Calculated properties

When a Si interstitial defect (Si$_{\mathrm{i}}$) in α-alumina (charge +2) is calculated with DFT (r2SCAN), the on-site IFC of Si (isotropic) is 39.7 eV/Å².